When SH added to a Si dangling bond backed by two N and one O, near the interface between Si2N2O and the (001) face of Si (at a depth of 3.4 Å in amorphous Si2N2O from interface 2) is calculated with HISS (remark: one site in one model; the site was built around H, so may be tight; a lower structure may be missing; its depth differs with its charge; not checked against measurements), the passivation reaction energy (negative if exothermic) exchanging atoms with orthorhombic S8 and H2 molecules (Fermi level at mid-gap of Si) is 1.12 eV and the defect passivation energy with H2S as the reactant and 1/2 H2 as the byproduct (Fermi energy at the center of the silicon bandgap, negative if exothermic) is 1.62 eV.